DFT results

| formula | symmetry | case | theory | remark | result |
|---|---|---|---|---|---|
| ordered W0.5Mo0.5C | Pmm2 | - | HISS | without LO-TO splitting | highest optical phonon frequency at Γ 723 cm⁻¹ |
| V4SnTe8 | F-43m | - | DFT-PBEsol | - | mean atomic volume 25.3 Å3/atom |
| SnSi3O8 | C2/m | on the lattice of GeSi3O8 | DFT-HSE06 | - | calculated smallest direct gap 6.660 eV |
| Zr5GeTa2C2 | I4/mmm | - | r²SCAN+SOC | doubtful: the cell and its end members may not have kept one structure | energy of mixing ΔE_mix (reference states: Zr3TaC and Ge3TaC, both in space group Pm-3m) -68.88 meV/atom |
| ordered GeS0.4Te0.6 | Cm | - | B3LYP | - | calculated bandgap 1.25 eV |
| ordered Cd0.5Zn0.5S0.5Se0.5 | P-4m2 | - | AM05 | - | heat of formation -0.58 eV atom⁻¹ |
| ordered VTa0.5Nb0.5C2 | P2/m | - | r²SCAN+SOC | - | mean atomic volume 10.1 Å3/atom |
| tetragonal GeO2 | - | +3% [001]/[100] shear strain | DFT (LDA) | - | E_strain 4.013 meV/atom; shearing stress (τ) 4.638 GPa |
| MgB2GeO6 | R-3 | +4.5% (11-20) biaxial strain | DFT-r2SCAN | - | static dielectric constant 10.1 |
| CsCuS | Cmcm | - | PET-OMat-S (machine-learned potential) | - | Hill shear modulus 7.08 GPa; Hill Young's modulus EH 18.42 GPa; Poisson's ratio (Hill) 0.302; polycrystalline longitudinal sound velocity 2.607 km s⁻¹; polycrystalline transverse sound velocity 1.388 km s⁻¹; Debye temperature derived from elastic moduli 141.9 K |
| Al3PAs2 | Imm2 | - | PET-OMat-S (machine-learned potential) | - | Debye temperature derived from elastic moduli 420.4 K |
| Ti5Ru3 | P4/mmm | - | DFT (LDA) | - | heat of formation -0.60 eV atom⁻¹ |
| SrHgSi | P63/mmc | +2.4% uniaxial strain along [0001] | PET-MAD-S 1.6 (machine-learned potential) | without LO-TO splitting | highest optical phonon frequency at Γ 246 cm⁻¹ |
| Al5N2As3 | Imm2 | - | DFT-r2SCAN | - | heat of formation -0.75 eV atom⁻¹ |
| B19 MoIr | Pmma | -3% uniaxial strain along [001] | MACE-MPA-0 (machine-learned potential) | - | E_strain 22.15 meV/atom; σ_uniaxial (tensile > 0) -16.16 GPa |
| Pt2Si | I4/mmm | - | MS-B86bl | - | mean density of states in a window of roughly ±0.2 eV centred on EF 0.249 states/eV per atom; average vF 10.44 10⁵ m/s |